{"compound": "OH/Ir(111) (methylcyclopentadienyl precoverage 1.9 nm⁻²)", "system": "1.61 nm² cell", "method": "rev-vdW-DF2", "d_min(O–Ir), adsorbate O to surface Ir [Å]": 2.03, "length of the O–H bond in the adsorbed state [Å]": 0.98}